Computed values

| formula | symmetry | case | functional | remark | result |
|---|---|---|---|---|---|
| Co(CH2CHCH2)(CO)3 on Co/Si-terminated CoSi(100) in the presence of preadsorbed CH3 (5.1 × 10¹⁴ cm⁻²) | - | 1.56 nm² cell | rev-vdW-DF2 | this method missed its lab check on clean surfaces | ΔE_ads (negative for stable adsorption) -1.22 eV |
| alpha-gallium nitride | - | Fe-Ca pair (Fe_Ga–Ca_Ga), charge -1, spin 5/2, about Cs symmetry, nucleus: N with 1 Fe at 1.89 Å, 2 Ga at 1.89 to 1.90 Å and 1 Ca at 2.23 Å, 1.89 Å from the atom with the most spin | DD-PBE0 on HSE06 geometries | - | a_iso(¹⁴N) 6.06 MHz; dipolar hyperfine coupling T of ¹⁴N (A∥ = A_iso + 2T) -0.93 MHz; ¹⁴N nuclear quadrupole coupling constant -1.86 MHz; ∫(ρ↑ − ρ↓) dV over the atom's Voronoi cell 0.258 electrons |
| gas-phase protolysis Rh(C2H4)2Cp + CH3C(O)OH → Rh(CH3C(O)O)(C2H4)2 + CpH | - | - | PBE0-D3(BJ)//ωB97X-D3(BJ) | the same calculation in ωB97M-V missed its lab check on activation energies; part of the path wasn't followed, so the barrier may be higher | enthalpy of the singlet transition state relative to the separated reactants at 298 K 99.6 kJ mol⁻¹ |
| SiO2 (silica) | P42/mnm | rutile-type structure, in tension along [110], other stresses relaxed | RPBE | - | true stress at 1% elongation 4.35 GPa; true stress at 2.5% elongation 9.98 GPa |
| (In, Mo) co-doped rutile TiO2 with 2 In and 1 Mo on Ti sites in 16 formula units | - | lowest arrangement found, stress-free, space group P1, the ideal rutile cell's axes a ≤ b | LDA | the same calculation in r2SCAN+rVV10 missed its lab check; the rutile cell can't hold a distortion that may lower it; undoped rutile TiO2 comes out much too soft | soft-mode frequency (E ∥ a) 140 1/cm; frequency of the b-polarised soft phonon 128 1/cm; soft-mode wavenumber along c 77 1/cm; Δε_soft/ε_ion along a 0.22; soft-mode share of the b-axis lattice permittivity 0.18; soft-mode fraction of the ionic dielectric constant along c 0.33 |
| oxygen interstitial near the heterointerface of an amorphous HfO2 film on amorphous In2O3 | - | 1.7 Å into the amorphous HfO2 from interface 2, bonded to 2 In + 1 O at charge +2, bonded to 2 Hf + 1 In at charge -2 | TASK | one site in one model; the defect moves or rebonds away from this site; not converged with the cell's size; its depth differs with its charge; the same calculation in HSE06 missed its lab check | effective electron correlation energy, U_eff, of the defect in charge state 0 1.16 eV |
| TiSi | Pnma | interstitial I, I takes a site of Si and pushes that atom out, under 1 bar of I2, if no compound forms | RPBE on rescaled r²SCAN geometries | not checked against measurements; the lowest interstitial has a host atom off its site, which may take a high barrier to reach; in the undisturbed crystal it would dissolve less, bind to vacancies much more strongly and perhaps move faster; the small cell strains the interstitial, raising its energy | base-10 logarithm of the solid solubility of iodine at 100 °C in atoms per matrix atom -113.9; base-10 logarithm of the solid solubility of iodine at 400 °C in atoms per matrix atom -65.3; base-10 logarithm of the solid solubility of iodine at 800 °C in atoms per matrix atom -42.7 |
| a-Ga-Zn-O (cation ratio Ga:Zn = 2:1) | - | Zn atom (bonded to 5 O; to 6 O without the defect; 2.97 Å from the defect) at an O vacancy with one H 2.5 Å away (charge -1; as H on metal; the missing O was bonded to 2 Ga and 2 Zn; the metals nearest to the vacant site are Zn at 1.6 Å, Ga at 2.1 Å, Ga at 2.2 Å, Zn at 2.4 Å and Ga at 3.6 Å) | HSE06 on r²SCAN geometries | such values missed their lab check; a learned potential made the glass; metals trap two of the electrons | electric quadrupole interaction constant C_Q(⁶⁷Zn) 21.7 MHz |
| elementary step CHCHCHCHCHCH* + O* → CHCHCHCCHCH* + OH* on Rh(100) | - | - | harmonic transition-state theory on r²SCAN+rVV10//rev-vdW-DF2 | the same calculation in rev-vdW-DF2 missed its lab check on barriers | log10 of the forward rate constant in s⁻¹ at 200 °C, per site at unit coverages -4.0; log10 of the forward rate constant in s⁻¹ at 300 °C, per site at unit coverages -1.2; log10 of the forward rate constant in s⁻¹ at 400 °C, per site at unit coverages 0.9; lg(k_rev/s⁻¹) at 300 °C, site-normalised, unit coverages -2.0 |
| AuAl2 (purple plague) | Fm-3m | W on the Al site | PBEsol on r²SCAN geometries | not checked against measurements | dissolution energy of W with elemental bulk W and Al as reference states 3.29 eV |
| the aqueous equilibrium [Hf(OH)4(H2O)2] + C4H7NO4 ⇌ [Hf(C4H5NO4)(OH)2(H2O)3] + H2O | - | ligand, in any protonation state: iminodiacetate | PBE0-D3(BJ)/SMD//B3LYP-D4 with no outer waters | not checked against measurements, and ωB97M-V/SMD's mean absolute error on binding constants is 9.3 log units | log10(Keq) at T = 25 °C 9.6 |
| diamond-cubic Ge | Fd-3m | S on Ge's site next to Si on Ge's site, at the measured lattice, charge +1, spin 1/2, about Cs symmetry, nucleus: Ge with 4 Ge at 2.44 to 2.45 Å, 3.92 Å from the atom with the most spin | PBEsol on HSE06 geometries | - | ∫(ρ↑ − ρ↓) dV over the atom's Voronoi cell 0.024 electrons |
| a-Ga-Zn-O (cation ratio Ga:Zn = 1:5) | - | Zn atom (bonded to 4 O; 2.77 Å from the defect) at interstitial H (charge -1; as a hydroxyl; nearest metals Zn at 2.3 Å, Zn at 2.5 Å, Zn at 2.8 Å, Zn at 3.0 Å and Zn at 3.4 Å) | HSE06 on r²SCAN geometries | such values missed their lab check; a learned potential made the glass; metals trap two of the electrons, and in HSE06 such forms are almost never as stable as charge +1; includes a lasting rearrangement of the glass | electric quadrupole interaction constant C_Q(⁶⁷Zn) 24.9 MHz |
| amorphous In-Zn oxide (In:Zn = 1:1) | - | O atom (bonded to 1 In and 3 Zn; 2.99 Å from the defect) at an O vacancy holding two H (charge +2; as one H on metal and a hydroxyl; the missing O was bonded to 2 In and 2 Zn; nearest metals Zn at 1.9 Å, In at 2.1 Å, Zn at 2.6 Å, In at 3.0 Å and In at 3.6 Å) | HSE06 on r²SCAN geometries | such values missed their lab check; a learned potential made the glass; the sign means little, as η is near 1 | ¹⁷O QCC (C_Q) -2.55 MHz |
| initially bare Cu(110), then modified (added Br: 8.4 per nm²) | - | recoil ejection of Br from the surface, kick along the outward normal to the Br atom, which has 2 Br-Cu bonds to the surface and is outermost, 0.72 nm² cell at 0 K, one trajectory after a recoil of 3.423 eV | r²SCAN molecular dynamics | may be off, as the trajectory didn't conserve energy well | potential energy change at 21.04 fs 0.47 eV; potential energy change at 38.76 fs 0.99 eV; potential energy change at 63.13 fs 1.55 eV; potential energy change at 86.88 fs 1.98 eV; potential energy change at 120.6 fs 2.38 eV; potential energy change at 156.47 fs 2.59 eV |
| O(2×1)/Mo(110) with threefold-hollow adsorption at θ_O = 0.5 | - | Si atom (in C8H21N2Si; bonded to H and 2 N, and to O of the surface) of reacted SiH2(NEt2)2 (split into C8H21N2Si (on O) and H (on Mo)), coverage 0.55 per nm² | PBEsol ΔSCF on r²SCAN+rVV10 geometries | its lab check passed, but had no case like this; other products may be lower | Si 2p3/2 binding energy (referenced to the Fermi level, calibrated to one measured line) 101.12 eV |